Zr3Ti2Zn (P4/mmm) by PET-MAD-S 1.6 (machine-learned potential) -> bulk modulus 87 GPa
Cu3Pt4 (R3, no. 146) by r²SCAN -> density of states within about 0.4 eV of the Fermi level 0.752 states/eV per atom